Simulation summary

* amorphous oxide of In and Ga in the atomic ratio 1:5, O atom (neighbours Ga at 1.84 Å (which has 4 O), Ga at 1.89 Å (4 O), Ga at 2.24 Å (5 O); 3.41 Å from the defect) at an O vacancy holding one H (charge +1; as H on metal; the missing O was bonded to 3 Ga; nearest metals Ga at 1.8 Å, Ga at 2.0 Å, Ga at 2.1 Å, Ga at 3.1 Å and Ga at 3.6 Å): LAK on r2SCAN geometries (remark: such values missed their lab check; a learned potential made the glass) quadrupole coupling C_Q of ¹⁷O 5.30 MHz, field-gradient asymmetry η 0.87
* initially bare diamond(100), with symmetric dimers (2×1), after adsorbing 7.9 HCl per nm², 1.01 nm² surface cell: r2SCAN+rVV10 (remark: from a provisional projection; r2SCAN+rVV10's magnetism here may be an artefact) mean Cl-C ICOHP (added Cl bonded to 1 C) -8.17 eV, mean Cl-C bond order ICOBI (added Cl bonded to 1 C) 0.96
* cubic Y2O3 (Ia-3), Zn on Y's site, charge -2, spin 1/2, on the Y site with 6 O at a mean 2.28 Å, about C1 symmetry: HSE06 (remark: this charge is never the stable one) net spin on all the O atoms 0.38 electrons, net spin on all the Y atoms 0.28 electrons, net spin on all the Zn atoms 0.34 electrons
* IrCl₃* → IrCl₂* + Cl* on Si-terminated IrSi(011) (b < a < c) with 8.3 I nm⁻² preadsorbed, surface cell area 1.57 nm²: harmonic transition-state theory on RPBE//rev-vdW-DF2 (remark: the layer rearranges into a higher form than its reference, and a lower one may exist; any barrier to entering the layer is left out; only an estimate, as no saddle converged; may be too fast, as any rise to the separated fragments isn't counted) log10 of the reaction probability per collision from the gas (300 °C, if the layer doesn't block it) -8.7
* 11.6 HF nm⁻² on initially bare hexagonal La₂O₃(0001), removal of one surface atom as H2O(g), 1.20 nm² surface cell: rev-vdW-DF2//r2SCAN+rVV10 (remark: not checked against measurements; a rebuilt layer, which a real surface needn't reach; an upper bound) removal energy (at the easiest site found, with any ligands taken from the surface) 0.92 eV
* reaction RuCp2* → Ru(Cp)* + (Cp)* on Al-terminated RuAl(100) precovered with 3.1 CH3CH(CH2)CH3 per nm², surface cell area 1.61 nm²: optB88-vdW//rev-vdW-DF2 (remark: the same calculation in rev-vdW-DF2 missed its lab check on clean surfaces' barriers; DFT didn't follow the whole path; the clean surface's value is doubtful) energy of the transition state less that on the clean surface, both relative to the gas 0.84 eV
* a layer of atomic O on the stepped Ru(10-15) surface, 14.8 O atoms/nm²: r2SCAN+rVV10 on rescaled rev-vdW-DF2 geometries (remark: the same calculation in rev-vdW-DF2 missed its lab check on pure metals) mean adsorption energy per O atom (O taken from gaseous H2O minus H2, negative if exothermic) 0.07 eV
* w-aluminium nitride, pair made of a Zn substitutional on Al and a N vacancy (Zn_Al–V_N), net spin moment: 1 μB for charge -1, 0 μB for charge -2: HSE06 (remark: such barriers missed their lab check, and real ones can be far lower) classical capture barrier from the configuration-coordinate curves (electron capture at charge -1) 0.12 eV, Marcus capture barrier (electron capture at charge -1) 0.12 eV
* the transition state of the gas-phase protolysis Co(EtCp)2 + HCOOH → Co(EtCp)(HCOO) + EtCpH, quartet path; EtCpH: 1-ethylcyclopentadiene: ωB97X-D3(BJ) H-C distance (forming bond) 1.36 Å, H-C Mayer bond order (forming bond) 0.47
* amorphous oxide of In and Ga in the atomic ratio 2:1, O atom (bonded to 2 In and 2 Ga at 1.84 to 2.43 Å), non-defective cell, melt-quench realization 4: r2SCAN (remark: such values missed their lab check; a learned potential made the glass) quadrupole coupling C_Q of ¹⁷O 2.91 MHz, field-gradient asymmetry η 0.09
* gas-phase abstraction step Co(TMEDA)Cl₂ + O → Co(CH₃N(CH₂)CH₂CH₂N(CH₃)CH₃)Cl₂ + OH, tmeda: tetramethylethylenediamine: r2SCAN-D4//ωB97X-D3(BJ) (remark: the same calculation in ωB97M-V missed its lab check on activation energies; the saddle lies below the separated products; a far lower saddle may exist) activation enthalpy at 298 K (from separated reactants, quartet path) -179.5 kJ/mol
* perovskite KNbO3, (111) film at +2% biaxial strain, space group Cm, pseudocubic axes a ≤ b ≤ c, single domain at 0 K and fixed strain: r2SCAN+rVV10 with PBEsol's Born charges and ε∞ (remark: this method missed its lab check) lowest principal static permittivity 19.6, middle principal static permittivity 31.8, highest principal static permittivity 35.6